Computed values

GdRuO4 in No. 29
functional: DFT (r2SCAN)
modulus of elasticity in shear: 40 GPa
elastic modulus: 107 GPa

Cr3TaS8 in No. 187
functional: DFT (r2SCAN)
modulus of elasticity in shear: 22 GPa
elastic modulus: 55 GPa